Task: estimate the HSE06 result for Ge on Si's site next to interstitial Fe in diamond cubic Si in Fd-3m (charge +1, spin 3/2, about Cs symmetry, nucleus: Si with 4 Si at 2.33 to 2.35 Å, 4.8 Å from the atom with the most spin) (remark: the isotropic part lacks core polarization).
Answer: isotropic ²⁹Si hyperfine coupling a -5.75 MHz and axial ²⁹Si hyperfine coupling b (A∥ = a + 2b) -1.08 MHz

Q: What does r²SCAN on HSE06 geometries give for an As-for-Si substitution complexed with a vacancy on the C sublattice in 4H-SiC in P63mc (4H polytype, charge 0, spin 1/2, on the hexagonal site of Si and the quasi-cubic site of C, about Cs symmetry, nucleus: Si with 4 C at 1.88 to 1.90 Å, 3.06 Å from the atom with the most spin, mean of 2 alike) (remark: the isotropic part lacks core polarization)?
A: The isotropic ²⁹Si hyperfine coupling a is -29.7 MHz and the axial ²⁹Si hyperfine coupling b (A∥ = a + 2b) is -2.94 MHz.

Task: estimate the HSE06 result for a F-for-O substitution complexed with a vacancy on the N sublattice in sinoite (Si2N2O) (charge -1, spin 1/2, about C1 symmetry, nucleus: Si with 1 O at 1.66 Å, 2 N at 1.78 to 1.81 Å and 1 Si at 2.52 Å, 3.01 Å from the atom with the most spin) (remark: the isotropic part lacks core polarization).
Answer: isotropic ²⁹Si hyperfine coupling a 27.0 MHz and axial ²⁹Si hyperfine coupling b (A∥ = a + 2b) -9.54 MHz

Q: What does r²SCAN on HSE06 geometries give for a F-for-O substitution complexed with a F-for-O substitution in quartz (SiO2) in P3221 (charge -1, spin 1/2, about C1 symmetry, nucleus: Si with 1 F at 1.65 Å, 2 O at 1.70 Å and 1 Si at 2.35 Å, part of the defect and with the most spin) (remark: this charge is never the stable one; the isotropic part lacks core polarization)?
A: The isotropic ²⁹Si hyperfine coupling a is -589 MHz and the axial ²⁹Si hyperfine coupling b (A∥ = a + 2b) is -41.6 MHz.

Task: estimate the PBEsol on HSE06 geometries result for Fe in an interstitial position in zincblende SiGe (an ordered alloy, charge 0, spin 1, about Td symmetry, nucleus: Si with 4 Ge at 2.40 Å, 9.9 Å from the atom with the most spin, mean of 12 alike) (remark: the isotropic part lacks core polarization).
Answer: isotropic ²⁹Si hyperfine coupling a 1.25 MHz and axial ²⁹Si hyperfine coupling b (A∥ = a + 2b) 0.09 MHz

Q: What does DD-PBE0 on HSE06 geometries give for a Cr-for-Si substitution in beta-Si3N4 (charge 0, spin 1, about Cs symmetry, nucleus: Si with 4 N at 1.73 to 1.74 Å, 3.12 Å from the atom with the most spin, mean of 2 alike) (remark: the isotropic part lacks core polarization)?
A: The isotropic ²⁹Si hyperfine coupling a is -8.73 MHz and the axial ²⁹Si hyperfine coupling b (A∥ = a + 2b) is -1.01 MHz.

Task: estimate the DD-PBE0 on HSE06 geometries result for a Si-for-Al substitution complexed with a vacancy on the Al sublattice in α-Al2O3 (charge 0, spin 1, about C1 symmetry, nucleus: Si with 6 O at 1.75 to 1.88 Å, part of the defect, 3.8 Å from the atom with the most spin) (remark: the isotropic part lacks core polarization).
Answer: isotropic ²⁹Si hyperfine coupling a 0.32 MHz and axial ²⁹Si hyperfine coupling b (A∥ = a + 2b) -0.19 MHz